Calculated properties

Task: estimate the r2SCAN meta-GGA result for the (10-10) surface of Cr2GaC MAX phase (space group P63/mmc) (4.9 Å film).
Answer: DOS within ~0.2 eV of E<sub>F</sub> 0.694 states/eV per atom, spin polarization near E<sub>F</sub> -5.42 % and maximum local spin moment 1.731 Bohr magnetons

Q: What does GGA-PBEsol give for a (100) slab of C1 N1 Zr2 (space group P4/nmm, tetragonal) (t<sub>film</sub> = 9.8 Å)?
A: The mean nearest-neighbor separation is 2.213 Å, the slab thickness between the outermost nuclei is 8.068 Å and the minimum distance between any two atoms is 2.137 Å.